Calculated properties

1. SiH2(NHtBu)2 adsorbed on Si(100)-(2×1), with one F on each dimer atom, coverage 0.42 per nm², intact: r2SCAN+rVV10 net QTAIM charge of the adsorbate 0.11 e, vacuum level shift upon adsorption -0.42 eV
2. anatase TiO2 in I41/amd, Al on Ti's site next to a vacancy of O, charge +2, spin 1/2, about C1 symmetry: HSE06 hybrid DFT (remark: the defect's images may have set the spin's place) net unpaired spin on all aluminum atoms combined 0.00 electrons, net unpaired spin on all oxygen atoms combined 1.07 electrons, net unpaired spin on all titanium atoms combined -0.07 electrons
3. Σ59 [11-2](7-13) STGB in FCC Ir: r2SCAN meta-GGA (remark: not checked against measurements) W_sep 4.69 J m⁻²
4. the gas-phase dissociation AlH(OSiMe3) → Al(OSiMe3) + H: CCSD(T)//ωB97X-D3(BJ) (remark: not checked against measurements) dissociation energy at 0 K 1.42 eV
5. antipolar orthorhombic (Pbca) Hf0.5Zr0.5O2 with Sc on 6.25% of the cation sites and compensating vacancies on 1.56% of the O sites, clamped to the polar phase's (111) plane at +3% biaxial strain, in its own lowest orientation, one quasi-random Hf15Zr15Sc2O63 cell: r2SCAN+rVV10 (remark: not checked against measurements) total energy relative to the ferroelectric orthorhombic (Pca2_1) film -0.1 meV per formula unit
6. 4H-silicon carbide, V(C)-F(C) associate, 4H polytype, charge 0, spin 1/2, on the quasi-cubic site of C and the quasi-cubic site of C, about C1 symmetry, nucleus: Si with 3 C at 1.88 to 1.96 Å and 1 Si at 2.43 Å, 2.96 Å from the atom with the most spin: HSE06 hybrid DFT (remark: the isotropic part lacks core polarization) isotropic hyperfine interaction with the ²⁹Si nucleus -55.7 MHz, ²⁹Si dipolar hyperfine coupling T (A∥ = a_iso + 2T) -3.12 MHz
7. zinc-blende AlAs in F-43m, P on As's site, neutral, 1e20 defects/cm³: r2SCAN + T-matrix and Boltzmann transport (remark: this method missed its lab check) lattice thermal conductivity κL at 300 K in the mass-only approximation for defect scattering 66.1 W/m·K, lattice thermal conductivity at 300 K with defect scattering from force-constant changes only 94.8 W/m·K
8. Ti-doped monoclinic Hf0.5Zr0.5O2 (P21/c) with 6.25% of cation sites substituted, clamped to the polar phase's (001) plane at -2% biaxial strain, in its own lowest orientation, one quasi-random Hf15Zr15Ti2O64 cell: r2SCAN+rVV10 effective coordination of Ti atoms 5.9, average length of bonds to Ti 2.000 Å, effective coordination of Hf atoms 6.7, average length of bonds to Hf 2.109 Å, effective coordination of Zr atoms 6.6, average length of bonds to Zr 2.119 Å
9. an adlayer of atomic F on Ni/Si-terminated NiSi(111), 1.16 nm² cell: r2SCAN+rVV10//rev-vdW-DF2 (remark: not checked against measurements) adsorbate formation energy averaged over the layer, 0.9 nm⁻², with the chemical potential set by F2(g) -4.77 eV, adsorbate formation energy averaged over the layer, 2.6 nm⁻², with the chemical potential set by F2(g) -4.77 eV, adsorbate formation energy averaged over the layer, 5.2 nm⁻², with the chemical potential set by F2(g) -4.55 eV, adsorbate formation energy averaged over the layer, 7.8 nm⁻², with the chemical potential set by F2(g) -4.36 eV, adsorbate formation energy averaged over the layer, 10.4 nm⁻², with the chemical potential set by F2(g) -4.15 eV
10. Cu(111) (clean surface), MoOF4 adsorbed, 0.88 nm² cell: RPBE//r2SCAN+rVV10 (remark: not checked against measurements) molecular ΔE_ads (negative for binding) 0.48 eV
11. gaseous AlCl(NEt2)⁺, singlet, cation of: chloro(diethylamido)aluminium: ωB97X-D3(BJ) Hirshfeld charge of the aluminum atom 0.73 e, Hirshfeld charge of the chlorine atom -0.07 e, stockholder (Hirshfeld) charge of the diethylamido ligand 0.33 e
12. hydrogenated a-SiC containing 42 atom % H (Si40C44H60 supercell), one CO molecule, at one cell's lowest site, centred 2.28 Å from the nearest atom of the undisturbed glass, closest contact C to H 2.24 Å, at rest: r2SCAN+rVV10 (remark: the glass is a bond-switching model; for the intact gas, which may also react with the glass) atoms-in-molecules (AIM) net molecular charge -0.07 e, intramolecular bond length 1.140 Å, displacement of the most displaced atom of the amorphous host 0.12 Å, strain energy stored in the glass 0.04 eV